Q: What does PBE0-D3(BJ)//ωB97X-D3(BJ) give for the gas-phase dissociative electron attachment e⁻ + SnMe2Et → SnMe2 + C2H5⁻ (remark: not checked against measurements)?
A: The thermochemical threshold at 0 K is 1.87 eV.

Q: What does r²SCAN-D4//ωB97X-D3(BJ) give for NH2⁻ formation from ZrCl(NH2)3 by gas-phase DEA with loss of neutral ZrCl(NH2)2 (remark: not checked against measurements)?
A: The thermochemical threshold at 0 K is 3.53 eV.

Q: What does CCSD(T)//ωB97X-D3(BJ) give for the gas-phase ion-pair formation e⁻ + Fe(CO)(NO) → Fe(CO)⁺ + NO⁻ + e⁻ (remark: not checked against measurements; some of this molecule's thresholds have a large triples correction)?
A: The thermochemical threshold at 0 K is 9.00 eV.

Q: What does CCSD(T)//ωB97X-D3(BJ) give for the reaction MoH2Cl4(g) + e⁻ → MoHCl4(g) + H⁻(g) (remark: not checked against measurements; some of this molecule's thresholds have a large triples correction; the neutral has a lower form)?
A: The thermochemical threshold at 0 K is 0.86 eV.

Q: What does PBE0-D3(BJ)//ωB97X-D3(BJ) give for the MoO2H⁻ + H dissociation channel of electron attachment to an isolated MoO2H2 molecule (remark: not checked against measurements)?
A: The thermochemical threshold at 0 K is 0.65 eV.

Q: What does CCSD(T)//ωB97X-D3(BJ) give for the gas-phase dissociative electron attachment e⁻ + GaMe2(NMe2) → GaMe2⁻ + NMe2 (remark: not checked against measurements)?
A: The thermochemical threshold at 0 K is 2.52 eV.

Q: What does ωB97M-V//ωB97X-D3(BJ) give for Co⁺ production in the gas phase through e⁻ + CoCl → Co⁺ + Cl + 2e⁻ (remark: not checked against measurements; the double hybrid and the other functionals disagree)?
A: The thermochemical threshold at 0 K is 11.41 eV.

Q: What does CCSD(T)//ωB97X-D3(BJ) give for the gas-phase dissociative electron attachment e⁻ + InMe2I → InMeI⁻ + CH3 (remark: not checked against measurements)?
A: The thermochemical threshold at 0 K is 0.33 eV.

Q: What does B2GP-PLYP-D3(BJ)//ωB97X-D3(BJ) give for the gas-phase dissociative ionization e⁻ + TeMeBr → TeBr⁺ + CH3 + 2 e⁻ (remark: not checked against measurements)?
A: The thermochemical threshold at 0 K is 10.76 eV.

Task: estimate the CCSD(T)//ωB97X-D3(BJ) result for the gas-phase dissociative ionization e⁻ + MoS3 → MoS2 + S⁺ + 2 e⁻ (remark: not checked against measurements; some of this molecule's thresholds have a large triples correction).
Answer: thermochemical threshold at 0 K 14.58 eV

Task: estimate the CCSD(T)//ωB97X-D3(BJ) result for the gas-phase dissociative electron attachment e⁻ + Al(vinyl)2 → Al(vinyl)⁻ + C2H3 (remark: not checked against measurements).
Answer: thermochemical threshold at 0 K 2.07 eV

Q: What does PBE0-D3(BJ)//ωB97X-D3(BJ) give for dissociative ionization of gaseous RuCl2(CO)3 by electron impact to give RuCl2(CO)2 + CO⁺ + 2 e⁻ (remark: not checked against measurements)?
A: The thermochemical threshold at 0 K is 15.40 eV.

Task: estimate the CCSD(T)//ωB97X-D3(BJ) result for the BHCl⁻ + F dissociation channel of electron attachment to an isolated BHFCl molecule (remark: not checked against measurements).
Answer: thermochemical threshold at 0 K 6.49 eV

Q: What does B2GP-PLYP-D3(BJ)//ωB97X-D3(BJ) give for the gas-phase dissociative electron attachment e⁻ + NbBr4 → NbBr3 + Br⁻ (remark: not checked against measurements)?
A: The thermochemical threshold at 0 K is 0.43 eV.

Q: What does PBE0-D3(BJ)//ωB97X-D3(BJ) give for the reaction AsF2Br(g) + e⁻ → AsFBr(g) + F⁻(g) (remark: not checked against measurements)?
A: The thermochemical threshold at 0 K is 1.33 eV.

Q: What does CCSD(T)//ωB97X-D3(BJ) give for the gas-phase dissociative ionization e⁻ + SiH(OH) → Si(OH)⁺ + H + 2 e⁻ (remark: not checked against measurements)?
A: The thermochemical threshold at 0 K is 9.78 eV.

Task: estimate the B2GP-PLYP-D3(BJ)//ωB97X-D3(BJ) result for the gas-phase dissociative electron attachment e⁻ + Si(NHtBu)2 → Si(NHtBu) + NHtBu⁻ (remark: not checked against measurements).
Answer: thermochemical threshold at 0 K 3.22 eV

Q: What does CCSD(T)//ωB97X-D3(BJ) give for the gas-phase dissociative ionization e⁻ + ZrClBr → ZrBr + Cl⁺ + 2 e⁻ (remark: not checked against measurements; a ground state's spin is unsure)?
A: The thermochemical threshold at 0 K is 18.34 eV.

Q: What does CCSD(T)//ωB97X-D3(BJ) give for the reaction SnF2(g) + e⁻ → SnF(g) + F⁻(g) (remark: not checked against measurements)?
A: The thermochemical threshold at 0 K is 1.92 eV.

Task: estimate the ωB97M-V//ωB97X-D3(BJ) result for the dissociative (e,2e) reaction of gas-phase TaF5(AsH3) leading to neutral TaF4(AsH3) and the F⁺ ion (remark: not checked against measurements).
Answer: thermochemical threshold at 0 K 23.56 eV

Task: estimate the B2GP-PLYP-D3(BJ)//ωB97X-D3(BJ) result for the gas-phase dissociative ionization e⁻ + MoCp2Me2 → MoCp2Me + CH3⁺ + 2 e⁻ (remark: not checked against measurements).
Answer: thermochemical threshold at 0 K 11.78 eV

Q: What does CCSD(T)//ωB97X-D3(BJ) give for the gas-phase dissociative electron attachment e⁻ + WF3Cl → WF3⁻ + Cl (remark: not checked against measurements; a ground state's spin is unsure)?
A: The thermochemical threshold at 0 K is 2.51 eV.

Task: estimate the ωB97M-V//ωB97X-D3(BJ) result for the gas-phase dissociative ionization e⁻ + PH2(tBu) → PH(tBu)⁺ (rearranged) + H + 2 e⁻ (remark: not checked against measurements).
Answer: thermochemical threshold at 0 K 10.16 eV

Task: estimate the CCSD(T)//ωB97X-D3(BJ) result for the process e⁻ + SiH(NH2)2 → SiH(NH2)⁻ + NH2 (DEA, gas phase) (remark: not checked against measurements).
Answer: thermochemical threshold at 0 K 2.80 eV